Simulation summary

Compound	Space group	System	Method	Remark	Result	observed
Ga2PN	P-4m2, no. 115	at 8 GPa	HSE06+D3(BJ)-ATM	-	calculated Eg 0.36 eV	-
rutile ZnF2	P42/mnm	-	PET-OMat-S+D3(BJ) (machine-learned potential)	without LO-TO splitting	ω_max(Γ) 502 cm^-1	highest zone-centre phonon 522 cm⁻¹ (rutile, B2g Raman)
ScTi6Nb	P-6m2, no. 187	-	PBE	-	electronic density of states near the Fermi level (within about 0.2 eV) 1.144 states/eV per atom	-
ScTaO4 (scandium tantalate)	Cmc2_1, no. 36	-	PBE	doubtful: it includes the strain energy of another functional's geometry	enthalpy of formation -3.05 eV per atom	-
WFeCu2Sb2	P4mm	-	TPSS	doubtful: the average over energy may be far from the value at the Fermi level itself, and can even change the other way	electronic density of states near the Fermi level (within about 0.4 eV) 0.696 states/eV per atom	-
rock-salt cupric oxide	-	-	PBE	-	N(EF) 0.757 states/eV per atom; average Fermi velocity 4.547 10⁵ m/s	-
ZrHfSiGe	Pmmm, no. 47	-	PBEsol	-	V/N 17.9 A^3/atom	-
CaZnAsI	Pmm2	-	TASK	-	electron band mass 0.27 m₀	-
beta-tin nitride	-	-	PBEsol	-	single-crystal elastic constant C44 33.79 GPa	-
CuGaTe2	-	sheet	PBE+SOC	-	electronic density of states near the Fermi level (within about 0.2 eV) 0.612 states/eV per atom	-
ordered Si0.5Ge0.5	P6_3mc, no. 186	-	HSE06	-	calculated Eg 0.93 eV	Si0.5Ge0.5 (alloy, amorphous): optical gap 1.45 eV (film, hydrogenated a-Si,Ge:H, about 50 at.% Ge, glow discharge, Tauc plot)
AlBP2	-	2D slab	PBEsol	-	calculated min. direct gap 1.756 eV	-
ordered Ge0.25Si0.75O2	P3, no. 143	-1.5% biaxial strain in the (0001) plane	PBE0@PBE	-	calculated Eg 7.54 eV	-
Ba2HfNbO6	P4/mmm, no. 123	+2.25% shear strain between [001] and [110]	AM05	-	electronic density of states near the Fermi level (within about 0.2 eV) 0.213 states/eV per atom	-
Sn7Ge3Si2	P3m1, no. 156	-1.6% uniaxial strain along [1-100]	GFN1-xTB (tight binding)	-	strain energy per atom 1.214 meV/atom; stress along the uniaxial loading direction (positive for tension) -0.782 GPa	-
Fe2Ni	I4/mmm, no. 139	at 1.5 GPa	PET-OMat-S (machine-learned potential)	-	V/N 11.3 A^3/atom	-
calcite CaCO3	R-3c	+0.75% shear strain between [1-100] and [0001]	WC	-	strain energy per atom 0.073 meV/atom; shear stress σs 0.255 GPa	-
ordered Zr1.5Ti1.5Hg	R32, no. 155	-	PBEsol	doubtful: it includes the strain energy of another functional's geometry	enthalpy of formation -0.20 eV per atom	-
ZrHfCN	Cm, no. 8	-	PBEsol	-	calculated Eg 0.00 eV	-
WSSe	Cm, no. 8	-	LDA	doubtful	electron band mass 0.47 m₀	-
Mg3Sb2P4	P-43m, no. 215	-	PBEsol	-	lattice parameter a 6.107 angstrom; crystallographic density Dx 3.210 g/cc; mean nearest-neighbour (NN) spacing 2.636 angstrom; minimum first-shell distance around Sb 2.630 angstrom; maximum first-shell Sb–neighbour separation r_max 2.659 angstrom	-
LiAu2Sb2	I4/mmm	-	PBE	-	enthalpy of formation -0.08 eV per atom	-
Cu3Co3O8	R-3m, no. 166	-	PBEsol	-	net spin moment 0.25 Bohr magnetons per atom	-
SnGeSi4N8	Pm	+1% biaxial strain in the (001) plane	GFN1-xTB (tight binding)	-	calculated Eg 1.66 eV	-